DFT results

When MgHfSi2O7 (C2, no. 5) (uniaxial strain ∥ [010]: -1.5%) is calculated with MACE-MPA-0 (machine-learned potential), the total energy per atom referenced to zero strain is 1.321 meV/atom and the applied uniaxial stress (σ > 0 for tension) is -2.364 GPa. We ran rigid-ion Morse (force field) on Zr2SnSiO8 (I-4m2) (+1% biaxial strain in the (001) plane) and found that its total energy per atom referenced to zero strain is 3.421 meV/atom and its half-trace of the in-plane stress tensor (compression negative) is 4.429 GPa. When ordered Sc0.5Al0.5N (R-3m, no. 166) (under biaxial strain of +1% in the (10-10) plane) is calculated with PBE (remark: doubtful: it includes the strain energy of another functional's geometry), the total energy per atom referenced to zero strain is -2.761 meV/atom. We ran PBE on ordered Cs0.5Na0.5Cd4Bi3 (Pmmm, no. 47) (under biaxial strain of +0.75% in the (001) plane) (remark: doubtful) and found that its total energy per atom referenced to zero strain is 0.174 meV/atom. When CaIrO3 (Cmcm) (-0.8% biaxial strain in the (001) plane) is calculated with SevenNet-l3i5 (machine-learned potential), the total energy per atom referenced to zero strain is 1.420 meV/atom and the half-trace of the in-plane stress tensor (compression negative) is -2.433 GPa. When MoAlGe (P3212, no. 153) (under biaxial strain of +2.4% in the (0001) plane) is calculated with CHGNet 0.3.0 (machine-learned potential), the total energy per atom referenced to zero strain is 6.950 meV/atom and the half-trace of the in-plane stress tensor (compression negative) is 3.192 GPa. We ran LDA on antifluorite dimagnesium carbide (uniaxial strain ∥ [001]: -1.2%) and found that its total energy per atom referenced to zero strain is 1.852 meV/atom and its applied uniaxial stress (σ > 0 for tension) is -3.713 GPa. We ran PBEsol on SnGe7 (P3m1) (+1.5% biaxial strain in the (0001) plane) (remark: doubtful) and found that its total energy per atom referenced to zero strain is 4.374 meV/atom. When TiSO5 (Pnma) (+1.6% biaxial strain in the (001) plane) is calculated with PBEsol, the total energy per atom referenced to zero strain is 3.527 meV/atom and the half-trace of the in-plane stress tensor (compression negative) is 2.838 GPa. We ran MACE-MPA-0 (machine-learned potential) on AlB2-type scandium diboride (uniaxial strain ∥ [1-100]: -1%) and found that its total energy per atom referenced to zero strain is 1.440 meV/atom and its applied uniaxial stress (σ > 0 for tension) is -4.622 GPa. We ran GFN1-xTB (tight binding) on 4H-germanium (under biaxial strain of -4.5% in the (0001) plane) and found that its total energy per atom referenced to zero strain is 48.02 meV/atom and its half-trace of the in-plane stress tensor (compression negative) is -7.423 GPa. When ordered Mg0.5Zn0.5O (C2/m, no. 12) (uniaxial strain ∥ [010]: +3%) is calculated with r²SCAN, the total energy per atom referenced to zero strain is 6.630 meV/atom and the applied uniaxial stress (σ > 0 for tension) is 7.256 GPa. We ran PBEsol+D3 on an isolated sheet of gallium telluride (GaTe) (uniaxially strained in-plane by +4%, normal to a shortest lattice vector, remaining dimensions unchanged) (remark: doubtful: it includes the strain energy of another functional's geometry) and found that its total energy per atom referenced to zero strain is 10.89 meV/atom. When wurtzite Si0.5Ge0.5 (under biaxial strain of +1% in the (0001) plane) is calculated with Tersoff (force field), the total energy per atom referenced to zero strain is 2.622 meV/atom and the half-trace of the in-plane stress tensor (compression negative) is 1.947 GPa. When ordered In0.4Ga0.6Sb (Imm2, no. 44) (-3.6% [100] uniaxial strain, lateral dimensions fixed) is calculated with PBEsol, the total energy per atom referenced to zero strain is 11.71 meV/atom and the applied uniaxial stress (σ > 0 for tension) is -3.363 GPa. We ran LDA on CdGe2SiTe5 (P3m1, no. 156) (under biaxial strain of -1.6% in the (0001) plane) (remark: doubtful) and found that its total energy per atom referenced to zero strain is 1.145 meV/atom. We ran PET-OMAD-S (machine-learned potential) on potassium trisulfide (K2S3) (Cmc21, no. 36) (under biaxial strain of -3% in the (001) plane) and found that its total energy per atom referenced to zero strain is 6.612 meV/atom and its half-trace of the in-plane stress tensor (compression negative) is -1.334 GPa. We ran PET-OMat-S (machine-learned potential) on magnesium aluminate spinel (ε_biax = -1.5% in the (001) plane, all other strains zero) and found that its total energy per atom referenced to zero strain is 5.714 meV/atom and its half-trace of the in-plane stress tensor (compression negative) is -6.458 GPa. When ordered BiSbSe1.5Te1.5 (Pm, no. 6) ([100]–[010] shear strain: +1.5%) is calculated with PBE+D3(BJ), the total energy per atom referenced to zero strain is 0.624 meV/atom and the shearing stress (τ) is 0.447 GPa. We ran SevenNet-0 (machine-learned potential) on orthorhombic MgSiN2 (Pna21) (-1% uniaxial strain along [100]) and found that its total energy per atom referenced to zero strain is 0.748 meV/atom and its applied uniaxial stress (σ > 0 for tension) is -2.193 GPa. When silica (SiO2) (P6222, no. 180) (uniaxial strain ∥ [0001]: -0.75%) is calculated with BKS (force field), the total energy per atom referenced to zero strain is 0.245 meV/atom and the applied uniaxial stress (σ > 0 for tension) is -0.751 GPa. We ran SevenNet-l3i5 (machine-learned potential) on ScBN2 (C2/m) (+2.4% biaxial strain in the (001) plane) and found that its total energy per atom referenced to zero strain is 13.78 meV/atom and its half-trace of the in-plane stress tensor (compression negative) is 9.115 GPa. When BaZrO3 (I4/mcm) (-1.5% uniaxial strain along [001], other dimensions held) is calculated with rigid-ion Morse (force field) (remark: doubtful), the total energy per atom referenced to zero strain is 4.155 meV/atom and the applied uniaxial stress (σ > 0 for tension) is -6.204 GPa. We ran PET-MAD-S 1.6 (machine-learned potential) on TiVMo2N4 (P-6m2, no. 187) ([11-20]–[0001] shear strain: +2.25%) and found that its total energy per atom referenced to zero strain is 2.706 meV/atom and its shearing stress (τ) is 4.036 GPa.